We ran RPBE//r2SCAN+rVV10 on the reaction Ru(EtCp)2 → C14H17Ru* + H* (by C-H scission; Ru(EtCp)2 = bis(ethylcyclopentadienyl)ruthenium) on Ru(0001), with a full layer of H in fcc hollows (1.01 nm² cell) (remark: not checked against measurements) and found that its adsorbed-product state energy with respect to the isolated reactants is 2.44 eV.
We ran a collision-limit estimate on r2SCAN-D4//PBE0-D3(BJ) on the gas-phase reaction TaPhF4 → TaF4 + Ph (remark: not checked against measurements) and found that its upper limit of log10 k∞ (k∞ in s⁻¹) at 200 °C is -15.6, its upper limit of log10 k∞ (k∞ in s⁻¹) at 300 °C is -9.4 and its upper limit of log10 k∞ (k∞ in s⁻¹) at 400 °C is -5.1.
When the W_In-H complex near the amorphous Al2O3/bixbyite In2O3(001) interface (6.6 Å deep in bixbyite-phase In2O3, relative to interface 1) is calculated with DFT (r2SCAN) (remark: one site in one model; the passivant doesn't stay bonded at the defect; an unsure charge correction; not checked against measurements), the H binding energy (relative to the isolated atom, positive means bound) with the electron chemical potential at the VBM of In2O3 (bixbyite) is 4.03 eV, the H binding energy Eb (free-atom reference, positive if bound, EF at bixbyite In2O3 midgap) is 3.20 eV and the H removal energy referenced to the free atom at EF = Ev + Eg of bixbyite In2O3 (positive if bound) is 2.37 eV.
We ran ωB97M-V//ωB97X-D3(BJ) on dissociative electron attachment to gas-phase TaClBr4 yielding Br⁻ and TaClBr3 (remark: not checked against measurements) and found that its thermochemical onset at 0 K is -0.58 eV.
When one F atom on free-standing graphene with a six-atom hole (one ring) whose 6 rim atoms each carry one H is calculated with r2SCAN+rVV10 (remark: r2SCAN+rVV10 missed the one such barrier measured; the top is no saddle, but the path's highest minimum; only between two bound sites, not for getting free), the Ea for sheet penetration from the landing site is 0.00 eV.
We ran RPBE + defect scattering theory on off-center N on Nb's site in NbSi2 (P6222) (remark: not checked against measurements) and found that its average residual resistivity per at.% over crystal directions, dilute limit is 68.3 μΩ cm per at.%.
When Mn on Si's site in 4H-SiC (P63mc) (4H polytype, charge -1, spin 2, on the quasi-cubic site of Si, about Cs symmetry, nucleus: Mn with 4 C at 2.01 to 2.04 Å, part of the defect and with the most spin) is calculated with hybrid DFT (HSE06), the spin density integrated over the atom's Voronoi cell is 3.854 electrons, the s-orbital spin population in the atom's PAW sphere is 0.029 electrons, the PAW-sphere p spin population of the atom is 0.059 electrons and the Nd↑ − Nd↓ in the atom's PAW sphere is 3.631 electrons.
We ran PBE0-D3(BJ)//ωB97X-D3(BJ) on the gas-phase dissociation MoF4Cl2 → MoF3Cl2 + F (remark: not checked against measurements) and found that its BDE(0 K) is 3.13 eV.
We ran HSE06 (relaxed in HSE06) on a-InGaZnO4:H_i (realization no. 4 of the 168-atom cell) (remark: a learned potential made the glass; the activation energy is too high, to judge by measurements; the highest saddle's energy is only estimated) and found that its long-range migration barrier from the lowest-energy site, charge state +1 is 1.50 eV.
When gaseous AsCl⁺ (doublet, cation of: arsenic monochloride) is calculated with ωB97X-D3(BJ), the Hirshfeld charge on As is 0.79 e, the Hirshfeld charge on Cl is 0.21 e, the net Hirshfeld spin population at the As site is 0.86 and the net Hirshfeld spin population at the Cl site is 0.14.
When V on Ge's site in zinc-blende GeSi (F-43m) (ordered model, charge -1, 2 unpaired electrons, no free-carrier scattering, 1e20 defects/cm³, 300 K, relaxation-time approximation) is calculated with HSE06 (partly with r2SCAN force constants) + T-matrix and Boltzmann transport (remark: the same calculation in r2SCAN missed its lab check on dopants that give free carriers; leaves out scattering by the defect's spin or reorientation; from a small supercell, whose images affect the defect strongly; the real, disordered material conducts heat much less well), the phonon frequency at 50% cumulative lattice thermal conductivity is 1.7 THz and the phonon mean free path (MFP) at which cumulative κ reaches 50% of the total is 600 nm.
We ran PBEsol on r2SCAN+rVV10 geometries on rutile-phase TiO2 (film orientation: (111), imposed fraction of misfit to IrO2: 25%, space group: C2/m, axes: ideal rutile with a ≤ b) (remark: this method missed its lab check; its symmetry isn't settled) and found that its electronic contribution to the permittivity along a is 7.39, its b-axis optical permittivity is 7.39 and its cc component of the high-frequency dielectric tensor ε∞ is 8.80.
When the reaction Zr* + 4 F* + 2 Sn(acac)2(g) → Zr vacancy + ZrF2(acac)2(g) + 2 SnF(acac)(g) at a top Zr atom (originally bonded to 6 F) on ZrF4 in the amorphous phase (surface unit cell of 1.39 nm²) is calculated with rev-vdW-DF2//r2SCAN+rVV10 (remark: r2SCAN+rVV10 missed its lab check on which materials etch; one site of one small amorphous model), the ΔE_overall per atom removed is 1.63 eV.
We ran r2SCAN+rVV10 on monoclinic (P21/c) ZrO2 with Ga on 6.25% of the cation sites and compensating vacancies on 1.56% of the O sites (clamped to the polar phase's (001) plane at -2% biaxial strain, in its own lowest orientation, one quasi-random Zr30Ga2O63 cell) and found that its mean BEC of Ga is 3.52 e, its mean BEC of Zr is 5.28 e and its mean BEC of O is -2.62 e.
We ran r2SCAN + defect scattering theory on the point defect W_{Si} in TaSi2 (tantalum disilicide) (P6222) (remark: not checked against measurements) and found that its average residual resistivity per at.% over crystal directions, dilute limit is 71.2 μΩ cm per at.%, its Δρ0,a/c in the dilute limit is 77.4 μΩ cm per at.% and its c-axis residual resistivity per atomic percent in the dilute limit is 58.7 μΩ cm per at.%.
When an isolated pair of neutral Te and Hf atoms (lowest electronic state found, relative to the separate atoms) is calculated with scalar-relativistic PBE0 (remark: not checked against measurements; lacks spin-orbit coupling, which matters here), the pair potential V(r) at r = 1.1 Å is 189.3 eV, the pair potential V(r) at r = 1.2 Å is 125.4 eV, the pair potential V(r) at r = 1.3 Å is 83.13 eV, the pair potential V(r) at r = 1.4 Å is 55.53 eV, the pair potential V(r) at r = 1.5 Å is 37.31 eV and the pair potential V(r) at r = 1.6 Å is 24.31 eV.
When the reaction CH3NH* → CH3N* + H* on Mo(111) is calculated with r2SCAN+rVV10//rev-vdW-DF2 (remark: not checked against measurements), the reaction energy at infinite separation of the adsorbed species is -0.32 eV.
We ran r2SCAN+rVV10 on rescaled rev-vdW-DF2 geometries on a single Br-for-Ta substitution 4.0 Å under the terminating Al plane of Al3Ta(110) (Br moves off-site on relaxation) (remark: the same calculation in rev-vdW-DF2 missed its lab check on pure metals) and found that its E_sub (Br from HBr(g) − ½H2(g), Ta to Ta(s)) is 3.89 eV.
We ran PBEsol + Boltzmann transport on C54 TiSi2(001) with 8.3 F atoms per nm², deposited at random and annealed (mean of 2 samples, 157 Å² surface cell, with a the shortest axis and c the longest) (remark: the same calculation in r2SCAN missed its lab check on pure metals; the bare face reconstructs in this cell) and found that its diffusivity of surface scattering, 1 - p (0 if perfectly specular) is 0.581, its resistivity size-effect coefficient per surface, Δρ × t, thick-film limit, average over current directions is 9.58 μΩ cm nm, its (ρ_film − ρ0)·t/2 for a thick film with two identical surfaces, j ∥ [100] is 10.49 μΩ cm nm and its (ρ_film − ρ0)·t/2 for a thick film with two identical surfaces, j ∥ [010] is 8.67 μΩ cm nm.
When a C atom (bonded to 3 H and Si; one of 3 alike) of gaseous aminotrimethylsilane (SiMe3(NH2)) (isolated, in vacuum) is calculated with r2SCAN on r2SCAN+rVV10 geometries, the Bader atomic charge q(C) in the electronic ground state is -0.74 e, the QTAIM charge of C in the presence of the core hole, including the hole's charge is -1.41 e and the difference between the highest and lowest initial-state C 1s shifts of like atoms is 0.06 eV.
When interstitial N in a stack of monoclinic HfO2(010) between W(110) electrodes with 5.6 more O per nm² (separation of 1.7 Å from the electrode's top atomic plane facing interface 1, areal concentration 9.4×10¹³ cm⁻²) is calculated with DFT (PBEsol) (remark: one site in one model; the defect moves or rebonds away from this site), the Bader electrons gained by the electrode from the defect is -1.20 and the nitrogen Bader charge is -1.47 e.
We ran LDA on r2SCAN+rVV10 geometries on a shorted capacitor of wurtzite Al0.75Sc0.25N (0001) between N-ended TaN(111) electrodes (8 cation planes thick, ordered alloy with zigzag chains of the rarer cation, rock-salt TaN strained to fit the film, abrupt single-domain model) (remark: not checked against measurements; an electrode reconstructed) and found that its out-of-plane electric field in the film (negative when opposite to the polarization) is 2.2 MV/cm.
When gaseous Cu(OH2) (name: aquacopper) is calculated with ωB97M-V//ωB97X-D3(BJ) (remark: not checked against measurements), the adiabatic electron affinity for forming the anion as weakly bound fragments is 1.32 eV.
We ran B2GP-PLYP-D3(BJ)//ωB97X-D3(BJ) on the gas-phase dissociative ionization e⁻ + Mo(O2CH)2 → Mo(O2CH)⁺ + O2CH + 2 e⁻ (remark: not checked against measurements) and found that its thermochemical onset at 0 K is 12.38 eV.